According to r2SCAN-D4//ωB97X-D3(BJ), the gas-phase dissociative ionization e⁻ + Ru(dmbd)(CO) → Ru(dmbd) + CO⁺ + 2 e⁻ (dmbd: 2,3-dimethylbutadiene) (remark: not checked against measurements) has a thermochemical threshold energy at 0 K of 16.47 eV. According to rev-vdW-DF2, N penetration into Mo(110) (most weakly bound N adatom at a coverage of 5.3 atoms/nm² (3 per cell), the rest remaining adsorbed, from its most stable surface site to its most stable subsurface site within 2.15 Å of the surface) (remark: not checked against measurements) has an overall barrier (without zero-point energy) of 2.10 eV, a zero-point correction to the barrier of -0.02 eV and a rate prefactor (300 °C) of 7e+12 s⁻¹. At the HSE06 (relaxed in HSE06) level, interstitial H in amorphous In-Ga-Zn-O with an In:Ga:Zn atomic ratio of 10:1:1 (177-atom model no. 2) (remark: a learned potential made the glass; not checked against measurements; the RPA puts such levels lower in energy) shows a transition level below conduction band (+1/-1, between each charge's most stable site, counting only the hydride at -1) of -1.24 eV and a transition level below conduction band (+1/-1, between each charge's most stable site) of -1.24 eV. According to PBE0-D3(BJ)//ωB97X-D3(BJ), the gas-phase dissociation BCl2(NMe3) → BCl2 + NMe3 (remark: not checked against measurements) has a bond dissociation energy at 0 K of 1.46 eV. According to DFT (PBEsol), the band of the rock of CH3 bonded to Si (mixed with the symmetric Si-O stretch of O bonded to two Si; the 2nd highest in wavenumber of 3 such; 2 modes per cell) at the reacting site after the step O-H* + O-SiMe2(NMe2)* → (O)2SiMe2* + HNMe2 (earlier: SiMe2(NMe2)2 binds at O-H and loses NMe2 as HNMe2) on amorphous SiO2 with 4.1 OH/nm² (1.5 nm² supercell) (remark: such values missed their lab check in r2SCAN+rVV10; one small patch, and a learned potential made the glass; the product may have lower forms) has a harmonic wavenumber (intensity-weighted mean) of 737 cm-1. According to PBEsol on r2SCAN+rVV10 geometries, an isolated slab with 5 metal-atom layers built from bulk non-polar Pbcn HfO2 in the (111) orientation (indices for (a, b, c) = (4.9, 5.7, 5.2) Å, substitutional NH on O sites, 2 per 48 Å² on each side) (remark: not checked against measurements; it may have no barrier to the lower form; only metastable) has a surface energy (mean of both faces, relative to the crystal and free NH3 and H2O at 0 K) of 2.02 J/m2, an energy relative to the bulk monoclinic (P21/c) phase and free NH3 and H2O at 0 K of 739.3 meV per cation and an energy change from the bare film (per O replaced by NH, taking up NH3 and giving off H2O, negative if favorable) of 0.972 eV. According to PBE0-D3(BJ)//ωB97X-D3(BJ), electron-impact ion-pair formation from gas-phase YFCl2 giving YFCl⁺ and Cl⁻ (remark: not checked against measurements) has a thermochemical threshold energy at 0 K of 8.23 eV. According to HSE06-D3(BJ)//r2SCAN+rVV10, the etch step *Al + *OH + HF(g) → *Al-F + H2O(g) (HF turning OH into H2O) on hydroxyl-covered alpha-Al2O3(0001) with 15.3 OH groups per square nanometer in bridging positions (surface unit cell of 1.37 nm²) (remark: not checked against measurements) has an adsorption energy before reaction (negative if bound) of -0.89 eV, a reaction energy (from the separated reactants to the separated products) of -0.61 eV, a reaction energy (from the separated reactants to the separated products, at the best site found) of -0.66 eV, a reaction energy (from the separated reactants to the adsorbed products, before desorption) of -1.16 eV and a desorption energy of the gaseous product of 0.55 eV.